DFT results

β-GaSe (P63/mmc), sheet, 3 layers | rev-vdW-DF2 | cleavage energy Ecl 0.25 J/m2
trigonal HfZr2Se6 (P-31m, #162), 2D sheet, 2L | DFT-LDA | cleavage energy Ecl 0.27 J/m2
trigonal Hf3TiS8 (P-3m1, #164), 2D sheet, 2L | PBE+D3(BJ) (remark: doubtful) | cleavage energy Ecl 0.48 J/m2
monoclinic WSeS (C2/m, #12), 2D sheet, 2L | PBE+D3(BJ) | cleavage energy Ecl 0.57 J/m2